- ZnBeSe2 (Pna21), at 600 K: r²SCAN frequency below which heat is carried (50%) 48 cm-1, frequency below which heat is carried (90%) 145 cm-1
- black phosphorus (P): HSE06 + SOC undoped conductivity over relaxation time (300 K) 0.00039 ×10¹⁸ per Ω m s, undoped conductivity over relaxation time (600 K) 0.059 ×10¹⁸ per Ω m s, undoped conductivity over relaxation time (900 K) 0.44 ×10¹⁸ per Ω m s